Simulation summary

We ran PBEsol ΔSCF on r2SCAN+rVV10 geometries on a surface Mo atom (bonded to 10 Mo, and to Cl and Mo of the adsorbate; level with the adsorbate-free surface's top heavy atom; one of 2 alike) beside intact adsorbed MoCl5 on pristine molybdenum (110) substrate (θ = 0.89 nm⁻²) (remark: its lab check passed, but had no case like this; may be in another magnetic state; at best metastable, as a reacted form is lower) and found that its Mo 3d5/2 binding energy (referenced to the Fermi level, calibrated to one measured line) is 227.64 eV and its Mo 3d5/2 core-level shift with respect to the substrate line is -0.26 eV. When a Mo atom (in F6Mo; bonded to 6 F, and to O of the surface) of reacted MoF6 (turned into F6MoO (with O from the slab, on In and Zn)) on amorphous InGaZnO4 with a surface OH density of 6.9 nm⁻² (θ = 0.86 nm⁻²) is calculated with PBEsol ΔSCF on r2SCAN+rVV10 geometries (remark: its lab check passed, but had no case like this; one small patch, and a learned potential made the glass; the surface is metastable, as it has a lower form; its calibration, in a metal, may not carry over; other products may be lower; less sure, as electrons probably drifted into a level that the hole pulls down; functionals disagree widely; less sure for a transition metal in a compound), the BE(Mo 3d5/2) relative to E_vac of the surface prior to adsorption (single-line experimental calibration) is 238.42 eV. When a Mo atom (bonded to 6 C) of intact adsorbed Mo(CO)6 on hydroxylated m-ZrO2(-111) slab with 4.5 bridge-bonded OH per nm² of surface (θ = 0.75 nm⁻²) is calculated with HSE06 ΔSCF on r2SCAN+rVV10 geometries (remark: its lab check passed, but had no case like this; its calibration, in a metal, may not carry over; less sure for a transition metal in a compound), the BE(Mo 3d5/2) relative to E_vac of the surface prior to adsorption (single-line experimental calibration) is 234.28 eV. We ran HSE06 ΔSCF on r2SCAN+rVV10 geometries on a Mo atom (in ClMoO2; bonded to 2 O and Cl, and to 2 O of the surface) of the adsorbed product of the step O-H* + MoO2Cl2 → O-MoO2Cl* + HCl on hydroxylated monoclinic HfO2(-111), with 2.3 terminal OH and 2.3 bridging OH per nm² (coverage 0.76 per nm²) (remark: its lab check passed, but had no case like this; its calibration, in a metal, may not carry over; the product may have lower forms; less sure, as electrons probably drifted into a level that the hole pulls down; functionals disagree widely; less sure for a transition metal in a compound) and found that its BE(Mo 3d5/2) relative to E_vac of the surface prior to adsorption (single-line experimental calibration) is 238.67 eV. When a Mo atom (in Cl2MoO; bonded to O and 2 Cl, and to 3 Pt of the surface) of the adsorbed product of the step MoO2Cl2 → MoOCl2* + O* on pristine platinum (111) substrate (θ = 0.94 nm⁻²) is calculated with r2SCAN ΔSCF on r2SCAN+rVV10 geometries (remark: its lab check passed, but had no case like this; the program warned about the relaxation's electronic state; its calibration, in a metal, may not carry over; the product may have lower forms; less sure for a transition metal in a compound), the Mo 3d5/2 binding energy (referenced to the Fermi level, calibrated to one measured line) is 229.57 eV. We ran r2SCAN ΔSCF on r2SCAN+rVV10 geometries on a Mo atom (bonded to 4 N, and to N of the surface) of intact adsorbed Mo(NMe2)4 on non-crystalline Si3N4 functionalized with NH2 at 4.3 groups/nm² and NH at 4.3 groups/nm² (θ = 0.86 nm⁻²) (remark: its lab check passed, but had no case like this; one small patch, and a learned potential made the glass; the surface is metastable, as it has a lower form; partly dissociated, with a bond stretched by over 18%; its calibration, in a metal, may not carry over; a bond of the surface opens; less sure for a transition metal in a compound) and found that its BE(Mo 3d5/2) relative to E_vac of the surface prior to adsorption (single-line experimental calibration) is 233.55 eV. We ran PBEsol ΔSCF on r2SCAN geometries on a Mo atom (bonded to 3 O at 2.21 to 2.30 Å and 7 Mo at 2.60 to 3.25 Å; in the electrode's outer plane) in a stack of Mo(110)/a-Al2O3/Mo(110) stack with 6.2 extra O atoms per nm² (remark: atoms' shifts narrowly missed their lab check; one small model of the interface; the stack has a lower, rebuilt form) and found that its Mo 3d5/2 binding energy relative to the Fermi level, calibrated to one measured line is 228.36 eV, its Mo 3d CLS vs. mean BE inside the electrode is 0.24 eV, its initial-state contribution to the Mo 3d core-level shift relative to the mean line inside the electrode is 0.40 eV and its final-state contribution to the Mo 3d core-level shift relative to the mean line inside the electrode is -0.16 eV. We ran HSE06 ΔSCF on HSE06+D3(BJ) geometries on the mean line of the regular Mo atoms inside the monolayer MoS2 in a stack of a-HfO2/1L-MoS2 heterostructure (remark: one small model of the interface) and found that its core-level Mo 3d5/2 binding energy (from the valence band maximum of monolayer MoS2, calibrated to one measured line) is 228.28 eV. When a Mo atom (bonded to 6 C) of intact adsorbed Mo(CO)6 on bare Si(100), with buckled dimers (p(2×2)) (coverage 0.85 per nm²) is calculated with r2SCAN ΔSCF on r2SCAN+rVV10 geometries (remark: its lab check passed, but had no case like this; its calibration, in a metal, may not carry over; at best metastable, as a reacted form is lower; less sure for a transition metal in a compound), the BE(Mo 3d5/2) relative to E_vac of the surface prior to adsorption (single-line experimental calibration) is 233.50 eV. We ran RPBE ΔSCF on r2SCAN+rVV10 geometries on a Mo atom (in C8H22MoN4; bonded to H and 4 N, and to 2 W of the surface) of reacted Mo(NMe2)4 (split into C8H22MoN4 (on W) and 2 × H (on W)) on pristine tungsten (110) substrate (θ = 0.88 nm⁻²) (remark: its lab check passed, but had no case like this; its calibration, in a metal, may not carry over; other products may be lower; less sure for a transition metal in a compound) and found that its Mo 3d5/2 binding energy (referenced to the Fermi level, calibrated to one measured line) is 228.05 eV. When a Mo atom (in MoO2; bonded to 2 O, and to 9 Al of the surface) of the adsorbed product of the step MoO2Cl* → MoO2* + Cl* (earlier: MoO2Cl2 dissociates at its bond to Cl) on pristine aluminum (111) substrate (θ = 0.91 nm⁻²) is calculated with RPBE ΔSCF on r2SCAN+rVV10 geometries (remark: its lab check passed, but had no case like this; its calibration, in a metal, may not carry over; the product may have lower forms; less sure for a transition metal in a compound), the Mo 3d5/2 binding energy (referenced to the Fermi level, calibrated to one measured line) is 227.35 eV. When a Mo atom (bonded to 5 C and O, and to O of the surface) of intact adsorbed Mo(CO)6 on p(2×2)-O/Ir(111) (0.25 ML, fcc hollow) (θ = 0.98 nm⁻²) is calculated with r2SCAN ΔSCF on r2SCAN+rVV10 geometries (remark: its lab check passed, but had no case like this; partly dissociated, with a bond stretched by over 18%; its calibration, in a metal, may not carry over; at best metastable, as a reacted form is lower; a bond of the surface opens; less sure for a transition metal in a compound), the Mo 3d5/2 binding energy (referenced to the Fermi level, calibrated to one measured line) is 228.16 eV. When a Mo atom (in ClMoO2; bonded to 2 O and Cl, and to N of the surface) of the adsorbed product of the step N-H* + MoO2Cl2 → N-MoO2Cl* + HCl on TiN(111) with a complete NH monolayer at the would-be N positions (θ = 1.08 nm⁻²) is calculated with RPBE ΔSCF on r2SCAN+rVV10 geometries (remark: its lab check passed, but had no case like this; an idealized termination; its calibration, in a metal, may not carry over; the product may have lower forms; less sure for a transition metal in a compound), the Mo 3d5/2 binding energy (referenced to the Fermi level, calibrated to one measured line) is 230.32 eV. We ran r2SCAN ΔSCF on r2SCAN+rVV10 geometries on a Mo atom (in ClMoO2; bonded to 2 O and Cl, and to 3 O of the surface) of the adsorbed product of the step MoO2Cl2 → MoO2Cl* + Cl* on clean rutile TiO2(110) (θ = 0.87 nm⁻²) (remark: its lab check passed, but had no case like this; its calibration, in a metal, may not carry over; the product may have lower forms; less sure, as electrons probably drifted into a level that the hole pulls down; functionals disagree widely; less sure for a transition metal in a compound) and found that its BE(Mo 3d5/2) relative to E_vac of the surface prior to adsorption (single-line experimental calibration) is 238.28 eV. When a Mo atom (in ClMoO2; bonded to 2 O and Cl, and to Ge of the surface) of reacted MoO2Cl2 (split into ClMoO2 (on Ge and Si) and Cl (on Si)) on bare Si0.5Ge0.5(100), with buckled dimers (p(2×2)) (coverage 0.82 per nm²) is calculated with r2SCAN ΔSCF on r2SCAN+rVV10 geometries (remark: its lab check passed, but had no case like this; one random arrangement of the alloy; its calibration, in a metal, may not carry over; other products may be lower; less sure, as electrons probably drifted into a level that the hole pulls down; less sure for a transition metal in a compound), the BE(Mo 3d5/2) relative to E_vac of the surface prior to adsorption (single-line experimental calibration) is 235.13 eV. When a Mo atom (bonded to 5 Cl, and to 3 Cu of the surface) of intact adsorbed MoCl5 on bare Cu(111) (coverage 1.14 per nm²) is calculated with RPBE ΔSCF on r2SCAN+rVV10 geometries (remark: its lab check passed, but had no case like this; its calibration, in a metal, may not carry over; about the mean of a spin-split line; may include a change of magnetic state; less sure for a transition metal in a compound), the Mo 3d5/2 binding energy (referenced to the Fermi level, calibrated to one measured line) is 228.46 eV.